tetragonal triniobium aluminide (Nb₃Al) in P4/mmm, [110]–[001] shear strain: +1.5% by r2SCAN-L (remark: doubtful) → mean Fermi velocity 3.302 10⁵ m/s
TaNbC2 in P-6m2 by MS0 (remark: doubtful) → mean Fermi velocity 4.637 10⁵ m/s
HgSnBi in I4mm by PBEsol (remark: doubtful) → mean Fermi velocity 10.53 10⁵ m/s
tetragonal TaZnGa₂ in P4/mmm, using the TaZnAl₂ cell parameters by BEEF-vdW (remark: doubtful) → mean Fermi velocity 5.976 10⁵ m/s
tetragonal In₂AsP in P4/mmm by PBEsol+SOC (remark: doubtful) → mean Fermi velocity 6.586 10⁵ m/s
WNiCoCu in F-43m by PBEsol → mean Fermi velocity 2.127 10⁵ m/s, spin polarisation near the Fermi level -10.80 %
tetragonal Ag₂NiAu in P4/mmm, at 4.5 gigapascals by PBEsol → mean Fermi velocity 4.810 10⁵ m/s
hexagonal hafnium mononitride (HfN) in P6₃/mmc, initial space group P63/mmc by HSE06 (remark: doubtful) → mean Fermi velocity 8.090 10⁵ m/s